DFT results

Crystal	Space group	System	Functional	Remark	Log10 of the vacancies per host atom needed to trap half of the Br (100 °C)	Log10 of the vacancies per host atom needed to trap half of the Br (400 °C)	Log10 of the vacancies per host atom needed to trap half of the Br (800 °C)
trinickel aluminide (Ni$_3$Al)	Pm$\bar{3}$m, no. 221	one Br atom captured by the Al monovacancy	RPBE on rescaled r2SCAN geometries	not checked against measurements; run without spin, though r2SCAN would give the crystal moments; the small cell strains the interstitial, raising its energy	-66.0	-37.2	-23.8